Computed values

[DFT (LDA)] Mg4AsCl5 (space group P-62m): CBM effective mass = 0.29 mₑ
[DFT (LDA)] Cs2PbSnCl6 (space group P4/mmm): CBM effective mass = 0.20 mₑ